Within r2SCAN meta-GGA, Sn$_3$Pt$_4$La$_2$Ge in P$\bar{4}$m2, tetragonal is found to have a R at λ = 450 nm of 36 %, a R at λ = 550 nm of 48 %, a R at λ = 633 nm of 53 % and a R at λ = 650 nm of 54 %.

Within r²SCAN+rVV10, Cu$_2$Ca$_3$Ge$_2$P$_4$ in P$\bar{3}$m1, trigonal is found to have a R at λ = 450 nm of 46 %, a R at λ = 550 nm of 45 %, a R at λ = 633 nm of 41 % and a R at λ = 650 nm of 40 %.

Within r2SCAN meta-GGA, NdMg in Pm-3m is found to have a R at λ = 450 nm of 56 %, a R at λ = 550 nm of 60 %, a R at λ = 633 nm of 61 % and a R at λ = 650 nm of 60 %.

Within r2SCAN meta-GGA, In$_3$CoLa$_4$ in P4/mmm, tetragonal is found to have a R at λ = 450 nm of 56 %, a R at λ = 550 nm of 60 %, a R at λ = 633 nm of 58 % and a R at λ = 650 nm of 57 %.

Ga$_{16}$Ir$_3$Y$_4$ in P4/mmm, tetragonal was studied in r2SCAN meta-GGA, where its R at λ = 450 nm equals 56 %, its R at λ = 550 nm equals 55 %, its R at λ = 633 nm equals 58 % and its R at λ = 650 nm equals 58 %.

Within r2SCAN meta-GGA, CaIr2P in I41/amd is found to have a R at λ = 450 nm of 49 %, a R at λ = 550 nm of 53 %, a R at λ = 633 nm of 53 % and a R at λ = 650 nm of 53 %.

AuNb$_2$Ta$_8$ in C2/m, monoclinic was studied in r2SCAN meta-GGA, where its R at λ = 450 nm equals 49 %, its R at λ = 550 nm equals 57 %, its R at λ = 633 nm equals 63 % and its R at λ = 650 nm equals 64 %.

Within r2SCAN meta-GGA, GaPd$_{12}$La$_3$ in P4/mmm, tetragonal is found to have a R at λ = 450 nm of 48 %, a R at λ = 550 nm of 51 %, a R at λ = 633 nm of 49 % and a R at λ = 650 nm of 49 %.

Within r2SCAN meta-GGA, MgY$_6$S$_8$ in Fm$\bar{3}$m, cubic is found to have a R at λ = 450 nm of 4 %, a R at λ = 550 nm of 17 %, a R at λ = 633 nm of 46 % and a R at λ = 650 nm of 49 %.

InCuBa in Pnma, orthorhombic was studied in r2SCAN meta-GGA, where its R at λ = 450 nm equals 56 %, its R at λ = 550 nm equals 53 %, its R at λ = 633 nm equals 55 % and its R at λ = 650 nm equals 56 %.

Within r2SCAN meta-GGA, Rh$_2$ScSb in Fm$\bar{3}$m, cubic is found to have a R at λ = 450 nm of 50 %, a R at λ = 550 nm of 39 %, a R at λ = 633 nm of 40 % and a R at λ = 650 nm of 40 %.

Sn$_3$AlPt$_4$La$_2$ in P$\bar{4}$m2, tetragonal was studied in r2SCAN meta-GGA, where its R at λ = 450 nm equals 39 %, its R at λ = 550 nm equals 47 %, its R at λ = 633 nm equals 45 % and its R at λ = 650 nm equals 47 %.

Ni$_2$Co in Cmcm, orthorhombic was studied in r2SCAN meta-GGA, where its R at λ = 450 nm equals 67 %, its R at λ = 550 nm equals 66 %, its R at λ = 633 nm equals 66 % and its R at λ = 650 nm equals 66 %.

V$_2$NbC$_2$ in R$\bar{3}$m, rhombohedral was studied in r2SCAN meta-GGA, where its R at λ = 450 nm equals 53 %, its R at λ = 550 nm equals 54 %, its R at λ = 633 nm equals 56 % and its R at λ = 650 nm equals 56 %.

Within r2SCAN meta-GGA, Ti$_2$Zr$_2$N$_3$ in C2/m, monoclinic is found to have a R at λ = 450 nm of 54 %, a R at λ = 550 nm of 54 %, a R at λ = 633 nm of 51 % and a R at λ = 650 nm of 51 %.

Within r2SCAN meta-GGA, SnMn in P6/mmm, hexagonal is found to have a R at λ = 450 nm of 49 %, a R at λ = 550 nm of 55 %, a R at λ = 633 nm of 55 % and a R at λ = 650 nm of 56 %.